| Compound | Space group | Case | Theory | Remark | Result |
|---|---|---|---|---|---|
| Cl⁻ production by DEA to gas-phase SOCl2 with SOCl as the neutral fragment | - | - | CCSD(T)//ωB97X-D3(BJ) | not checked against measurements | 0 K thermochemical threshold energy -1.39 eV |
| isolated neutral Cl–Se diatomic system | - | lowest-lying state found, central collision (b = 0), energy in the centre-of-mass frame | scalar-relativistic r²SCAN | not checked against measurements | apsis of the collision at 1 eV 1.674 Å; apsis of the collision at 3 eV 1.607 Å; apsis of the collision at 10 eV 1.463 Å; apsis of the collision at 30 eV 1.271 Å; apsis of the collision at 100 eV 1.009 Å; apsis of the collision at 300 eV 0.747 Å |
| vacant Si site near the interface between a SiO2 overlayer and Si0.75Ge0.25(001) constrained to the in-plane lattice of Si | - | depth in Si0.75Ge0.25 = 8.9 Å relative to interface 2, first-shell neighbours 1×Ge, 3×Si | hybrid DFT (HSE06) | one site in one model; shallow levels aren't counted; a nearby site is lower; a lower state of another sort isn't counted | thermodynamically stable charge state for E_F at the Si0.75Ge0.25 valence band maximum 0.00 e; charge state with the lowest formation energy for E_F at the CBM of Si0.75Ge0.25 -2 e |
| methylated amorphous SiO2 (a model of SiOCH), with 2.8 Si-CH3 and 1.4 OH per nm² | - | inhibitor layer of (3-aminopropyl)triethoxysilane (bound by APTES + H* → SiC7H18NO2* + C2H6O), 1.45 nm² cell | HSE06-D3(BJ)//r²SCAN+rVV10 | r2SCAN+rVV10 missed its lab check on layers' densities and losses; another form might fill its gaps; one patch of a glass that a learned potential made; the slab may have a lower form; this layer may not form | saturated surface coverage, with filling stopped when sites run out or the energy gain per further molecule is more than 0.6 eV below that of the first 0.7 molecules per nm² |
| bare ruthenium(0001) | - | reaction Ru(acac)2(CO)2 → C12H13O6Ru* + H* (by C-H scission; Ru(acac)2(CO)2 = bis(acetylacetonato)dicarbonylruthenium), 1.57 nm² supercell | RPBE//r²SCAN+rVV10 | r2SCAN+rVV10 missed its lab check on barriers | ΔE_TS (vs. separated reactants) 0.77 eV |
| N2H4* + Br* → NH2NH* + HBr* on W(110) | - | - | rev-vdW-DF2 | this method missed its lab check; a lower path, on which other bonds change too, may exist | reaction barrier referenced to the separately adsorbed reactants 2.25 eV |
| wurtzite-structure GaN with 8.33% of its cation sites occupied by Lu | - | (0001) growth plane, -1% biaxial strain, one quasi-random Ga44Lu4N48 simulation cell, free of domain walls | DFT (r2SCAN) | the same calculation in r2SCAN+rVV10 missed its lab check | d33,f (clamped film, out-of-plane) 2.19 pm/V |
| gas-phase reaction SiH3(NCO) → SiH3 + NCO | - | - | a collision-limit estimate on r²SCAN-D4//PBE0-D3(BJ) | not checked against measurements | log10 of the upper limit to the high-pressure-limit rate constant (s⁻¹) at 200 °C -33.2; log10 of the upper limit to the high-pressure-limit rate constant (s⁻¹) at 300 °C -24.3; log10 of the upper limit to the high-pressure-limit rate constant (s⁻¹) at 400 °C -18.0 |
| one Cs atom on suspended single-layer h-BN with a double vacancy | - | - | HSE06+rVV10 on r²SCAN+rVV10 geometries | the same calculation in r2SCAN+rVV10 missed its lab check | E_ads at the most favorable site, referenced to the isolated atom, positive for binding 3.89 eV; energy at the top of the pass-through barrier, relative to the atom far from the sheet 1.72 eV; most favourable site energy, adatom on the perfect sheet taken as zero -3.60 eV; ΔE_TS for passing through the sheet (ref. adatom on pristine sheet) 2.00 eV |
| Pca2₁ Hf0.5Zr0.5O2 with 12.5% Sc on cation sites, compensated by vacancies on 3.12% of O sites | - | (001) film, 0% biaxial strain, one Hf14Zr14Sc4O62 SQS | HSE06 on r²SCAN+rVV10 geometries | not checked against measurements | theoretical electronic band gap (counting any defect levels) 5.24 eV |
| thermal ALD of MoSi2 on Si-terminated tetragonal MoSi2(112) from Mo(PF3)6, then SiCl4, then H2 | - | doses: 10 Pa for 2 s then 100 Pa for 10 s then 100 Pa for 10 s, with 5 s purges | a mean-field microkinetic model on RPBE//rev-vdW-DF2 (worse than guessing on published processes) | this model missed its lab check; no growth of MoSi2; that may be false, as this functional puts deposition too far uphill | net GPC (Mo, 100 °C) 0.00 atoms/nm²; net GPC (Si, 100 °C) 0.00 atoms/nm²; net GPC (Mo, 200 °C) 0.00 atoms/nm²; net GPC (Si, 200 °C) 0.00 atoms/nm²; net GPC (Mo, 300 °C) 0.00 atoms/nm²; net GPC (Si, 300 °C) 0.00 atoms/nm² |
| bare molybdenum(110) | - | reaction Mo(PhEt)2 → C16H19Mo* + H* (by C-H scission; Mo(PhEt)2 = bis(ethylbenzene)molybdenum) at a full inhibitor layer of acetic acid (bound by AcOH → C2H3O* + O* + ½ H2; 3.9 per nm²), less one molecule per cell,, 1.54 nm² slab cell, gas phase at 10 Pa | transition-state theory on rev-vdW-DF2//r²SCAN+rVV10 | not checked against measurements; an unconfirmed saddle; assumes that the H is carried off; the adsorbed precursor is ionized, so this holds only at about one per cell; the inhibitors move aside, over an unknown barrier; with estimated vibrations | log10 of the net rate per site in s⁻¹ at 150 °C, ignoring competing reactions 4.2; log10 of the net rate per site in s⁻¹ at 250 °C, ignoring competing reactions 4.1; log10 of the net rate per site in s⁻¹ at 350 °C, ignoring competing reactions 4.1 |
| amorphous HfO2 with 6.7 OH/nm² | - | dichlorobis(cyclopentadienyl)hafnium adsorbed on a full inhibitor layer of butanethiol (bound by BuSH + OH* → C4H9S* + H2O; 3.3 per nm²), 1.19 nm² supercell | HSE06-D3(BJ)//r²SCAN+rVV10 | not checked against measurements; one patch of a glass that a learned potential made | adsorption energy for molecular (undissociated) adsorption, negative if favourable -0.91 eV |
| gaseous SOCl⁻ | - | triplet, anion of: chlorooxosulfur | r²SCAN-D4//ωB97X-D3(BJ) | a ground state's spin is unsure | electronic energy difference (singlet minus triplet) 0.15 eV |
| hcp Co | P6_3/mmc, No. 194 | migration of the Zn_Co–Vac_Co pair, path: the lowest for long-range travel within one plane | RPBE | - | migration barrier 0.91 eV |
| NO adsorbate on Mo3Si(110), Si-terminated | - | - | r²SCAN+rVV10//rev-vdW-DF2 | the same calculation in rev-vdW-DF2 missed its lab check | E_ads (negative if bound) -2.17 eV; formation energy relative to NH3(g), H2O(g) and H2(g) 2.29 eV |
| HfZrO4 | Pc, No. 7 | N at an interstitial site, polar orthorhombic phase, Hf and Zr in alternate (001) planes, charge +2, spin 1/2, about C1 symmetry, nucleus: Zr with 6 O at 2.06 to 2.25 Å and 1 N at 2.16 Å, 2.16 Å from the atom with the most spin | PBEsol on HSE06 geometries | the isotropic part lacks core polarization | axial hyperfine parameter b of ⁹¹Zr (defined by A∥ = a + 2b) -0.67 MHz |
| GaP | - | Ge substitutional on P, lowest-energy structure taken separately for each charge | hybrid DFT (HSE06) | not checked against measurements | Fermi level above E_V at which the stable charge state changes between 0 and -1, for a hydrostatic volume change of -1.5% 0.256 eV; Fermi level above E_V at which the stable charge state changes between 0 and -1, for a hydrostatic volume change of +1.5% 0.267 eV; thermodynamic transition level 0/-1 above the valence band edge for -2% biaxial strain on (001), in the most stable defect orientation 0.240 eV; thermodynamic transition level 0/-1 above the valence band edge for +2% biaxial strain on (001), in the most stable defect orientation 0.189 eV; (0/-1) charge transition level above the VBM at -1% strain under uniaxial stress along [110], most favorable defect orientation 0.240 eV; (0/-1) charge transition level above the VBM at +1% strain under uniaxial stress along [110], most favorable defect orientation 0.249 eV |
| rutile GeO2 | P4_2/mnm, No. 136 | As substitutional on Ge, q = +1, defect density 1×10²⁰ cm⁻³, RTA at 300 K, without phonon-carrier scattering | PBEsol (partly with r²SCAN force constants) + T-matrix and Boltzmann transport | the same calculation in r2SCAN missed its lab check on dopants that give free carriers; the defect's scattering is probably a little low; the change in the bonds probably reaches beyond the atoms calculated | frequency below which phonons contribute 50% of κ_L 3.9 THz; MFP below which phonons contribute 50% of the lattice thermal conductivity 60 nm |
| tetragonal (P42/nmc) HfO2 with Al on 6.25% of the cation sites, compensating vacancies on 1.56% of the O sites and uncompensated vacancies on 1.56% of the O sites | - | stress-free, one quasi-random Hf30Al2O62 cell | DFT (LDA) | the same calculation in r2SCAN+rVV10 missed its lab check; the tetragonal cell is distorted, and is tetragonal only on average; the cell is held, and may deform if free | mean strain-clamped static permittivity, electronic plus ionic 27.4; lowest eigenvalue of the clamped static dielectric tensor 21.1; middle principal static relative permittivity at fixed strain 29.6; maximum principal static dielectric constant, strain-clamped 31.6 |
| amorphous In-Ga-Zn oxide (In:Ga:Zn = 2:2:1) | - | Ga atom (bonded to 5 O; 2.78 Å from the defect) at interstitial H (charge -1; as H on metal; nearest metals In at 1.9 Å, In at 2.0 Å, Ga at 2.8 Å, Ga at 3.0 Å and In at 3.3 Å) | HSE06 on r²SCAN geometries | such values missed their lab check; a learned potential made the glass; usually not the lowest form at this charge | C_Q(⁷¹Ga) 14.3 MHz |
| tetragonal (P42/nmc) ZrO2:Al with Al at a cation-site fraction of 6.25% and compensating V_O at an O-site fraction of 1.56% | - | film constrained in plane to the (001) net of the polar phase, biaxially strained by +1%, own lowest-energy orientation, alloy modeled by one Zr30Al2O63 SQS | DFT (r2SCAN) | not checked against measurements; the tetragonal cell is distorted, and is tetragonal only on average | smallest pseudocubic lattice constant 5.105 Å; b_pc (a_pc ≤ b_pc ≤ c_pc) 5.153 Å; longest pseudocubic axis 5.329 Å |
| the aqueous equilibrium [Al(H2O)6]³⁺ + C6H5O3⁻ ⇌ [Al(C6H5O3)(H2O)4]²⁺ + 2 H2O | - | ligand, in any protonation state: maltolate | ωB97M-V/SMD//B3LYP-D4 with no outer waters | this method missed its lab check; the method's mean absolute error on like measurements is 8.1 log units | log10 of the stability constant at 25 °C 25.5; Δ_rG⦵(25 °C) -145.3 kJ/mol |
| Pt9Cu3B5 | P-62m, No. 189 | r2SCAN lattice parameters and atomic positions | r²SCAN+SOC | - | ρ₀λ product along a (constant mean free path approximation) 67.7 ×10⁻¹⁶ Ω m²; ρ₀λ product along c (constant mean free path approximation) 11.5 ×10⁻¹⁶ Ω m²; resistivity × mean free path (constant MFP, based on direction-averaged conductivity) 25.8 ×10⁻¹⁶ Ω m² |
| Pca2₁ Hf0.5Zr0.5O2 with 18.8% Cr on cation sites, compensated by vacancies on 4.69% of O sites | - | at zero stress, single quasirandom Hf13Zr13Cr6O61 supercell without domain walls, tensor axes: 1 long axis, 3 along P (P = 0 in fluorite) | DFT (r2SCAN) | not checked against measurements; uncertain, as one strain is very soft | d33 -8.3 pm/V; d31 -3.4 pm/V; d32 -4.1 pm/V; d15 -16.4 pm/V; d24 3.2 pm/V |
| gaseous c-C4H6F2 | - | name: 1,1-difluorocyclobutane | PBE0-D3(BJ)//ωB97X-D3(BJ) | - | vertical ionisation energy (VIE) 11.13 eV; IP_ad 9.98 eV |
| ligand-exchange intermediate for ZnCl2(g) + Al(C2H5)3(g) → Zn(C2H5)Cl(g) + Al(C2H5)2Cl(g) | - | singlet, both breaking and forming bonds present | PW6B95-D3(BJ)//ωB97X-D3(BJ) | not checked against measurements | ΔH_298 with respect to the isolated reactants -111.4 kJ/mol |
| SiCl2I2 adsorbed at the Si-terminated (011) face of MnP-structured RhSi, with axes b < a < c | - | - | detailed balance with unit sticking on rev-vdW-DF2 | this method missed its lab check on binding energies | log10 of the desorption rate constant in s⁻¹ at 200 °C 8.1; log10 of the desorption rate constant in s⁻¹ at 300 °C 9.6; log10 of the desorption rate constant in s⁻¹ at 400 °C 10.5 |
| amorphous 2:3:1 indium-gallium-zinc oxide | - | Ga atom (bonded to 4 O at 1.83 to 1.93 Å), quenched, defect-free, sample ID 1 | r²SCAN with semicore states | such values missed their lab check; a learned potential made the glass | C_Q(⁷¹Ga) 20.9 MHz |
| Ni_6/GaN(10-10) (clean surface) | - | not reacted with the substrate | DFT-PBEsol | the same calculation in r2SCAN+rVV10 missed its lab check; the program warned about an electronic state; the flat form isn't level | energy of the heaped or upright form less the flat-lying form 0.24 eV |
| trifluoroacetylacetone (enol) adsorbed on bare Ir(111) | - | coverage 0.98 per nm², intact | r²SCAN+rVV10 | - | shortest interfacial C-Ir bond, adsorbate C to substrate Ir 2.12 Å; shortest interfacial O-Ir bond, adsorbate O to substrate Ir 2.12 Å; largest change in C-C bond length on adsorption 0.151 Å; largest change in C–O bond distance upon adsorption 0.139 Å; largest change in O–H bond distance upon adsorption 0.050 Å |
| amorphous InGaZnO4 | - | O atom (bonded to 2 In and 2 Ga; 3.27 Å from the defect) at an O vacancy (charge 0; the missing O was bonded to 1 In, 1 Ga and 2 Zn; nearest metals Ga at 1.5 Å, Zn at 1.7 Å, In at 2.3 Å, Zn at 2.6 Å and Zn at 3.3 Å) | DFT (r2SCAN) | not checked against measurements; a learned potential made the glass; with the core hole its sign may differ | initial-state O 1s core-level binding energy shift relative to the O average in the defect-free film 0.02 eV; initial-state chemical shift of the O 1s XPS binding energy from the same atom's defect-free value 0.12 eV |